{"compound": "orthorhombic Ca3Sn4", "space_group": "No. 71", "method": "r²SCAN", "ε2^inter(3 eV)": 17, "ε2^inter(5 eV)": 5.6}